{"formula": "Si0.5Ge0.5(100), with OH on each dimer's Si and H on its Ge, on alternate sides of the row", "case": "recoil ejection of OH from the surface, 1.22 nm² cell, 0 K, one simulation of a 5.792 eV kick along the outward normal to the whole OH unit, which is anchored by 1 O-Si bond and whose O sits 0.57 Å below the top atom", "xc": "r2SCAN molecular dynamics", "Δr_max of the slab atoms as the ejected OH comes clear [Å]": 0.46}
{"formula": "Si(100)-(2×1), with one H on each dimer atom, then modified (H replaced by F: 6.8 per nm²)", "case": "recoil ejection of SiF from the surface, kick along the outward normal to the group SiF as a whole, which has 3 Si-Si bonds to the surface and whose Si lies 1.51 Å below the highest atom, 1.18 nm² cell at 0 K, one trajectory after a recoil of 8.461 eV", "xc": "r2SCAN molecular dynamics", "Δr_max of the slab atoms as the ejected SiF comes clear [Å]": 1.33}
{"formula": "β-Si3N4(0001) with surface densities of 6.0 nm⁻² for NH2 and 6.0 nm⁻² for NH", "case": "recoil ejection of NH from the surface, single 11.26 eV recoil event, entire NH fragment knocked perpendicularly away from the surface, initially held by 2 N–Si bonds with its N atom 2.35 Å lower than the highest atom, lateral cell area 1.50 nm², 0 K", "xc": "r2SCAN molecular dynamics", "Δr_max of the slab atoms as the ejected NH comes clear [Å]": 1.33}
{"formula": "amorphous HfO2 with 6.7 OH per nm², then modified (OH replaced by F: 0.8 per nm²)", "case": "recoil ejection of HfF from the surface, single 15.4 eV recoil event, entire HfF fragment knocked perpendicularly away from the surface, initially held by 6 Hf–O bonds with its Hf atom 1.67 Å lower than the highest atom, lateral cell area 1.19 nm², 0 K", "xc": "r2SCAN molecular dynamics", "remark": "may be off, as the trajectory didn't conserve energy well; the fragment may still share charge with the slab where its flight was stopped; a learned potential made the glass", "Δr_max of the slab atoms as the ejected HfF(OH)4 comes clear [Å]": 1.10}
{"formula": "initially adsorbate-free TiN(100) slab with F added at an areal density of 5.6 nm⁻²", "case": "recoil ejection of TiF from the surface, single 8.993 eV recoil event, entire TiF fragment knocked perpendicularly away from the surface, initially held by 5 Ti–N bonds with its Ti atom 1.79 Å lower than the highest atom, lateral cell area 0.71 nm², 0 K", "xc": "r2SCAN molecular dynamics", "Δr_max of the slab atoms as the ejected TiF comes clear [Å]": 0.32}